First-principles data

- ordered Ga0.25Al0.75N (P-43m): DFT-r2SCAN lowest optical phonon at the zone centre (negative if imaginary) 247.1 cm⁻¹
- GeHfN8Si4 (Pm): GFN1-xTB (tight binding) lowest optical phonon at the zone centre (negative if imaginary) 53.37 cm⁻¹
- CuMgP (P-62m): PET-OMat-S (machine-learned potential) lowest optical phonon at the zone centre (negative if imaginary) 81.43 cm⁻¹
- InN4Sc2Y (P2/m), -1% uniaxial deformation along [001]: DFT-PBE lowest optical phonon at the zone centre (negative if imaginary) 108.9 cm⁻¹